## IrPTe in Pca2$_1$, orthorhombic, temperature: 300, mass of: Te, mass: 79.0
Boltzmann equation in r2SCAN, with Te's mass set to 79 results
share of the lattice thermal conductivity that is tunnelling between modes at 300 K by the Boltzmann equation in r2SCAN, with one element's mass changed: 0.23 %
share of the heat-carrying phonons' scattering that is by four-phonon collisions at 300 K by the Boltzmann equation in r2SCAN, with one element's mass changed: 2.4 %
free path beyond which half of the heat is carried at 300 K by the Boltzmann equation in r2SCAN, with one element's mass changed: 187.3 nm
lattice thermal conductivity along a at 300 K by the Boltzmann equation in r2SCAN, with one element's mass changed: 28.02 W/(m K)
lattice thermal conductivity along b at 300 K by the Boltzmann equation in r2SCAN, with one element's mass changed: 22.29 W/(m K)
lattice thermal conductivity along c at 300 K by the Boltzmann equation in r2SCAN, with one element's mass changed: 29.44 W/(m K)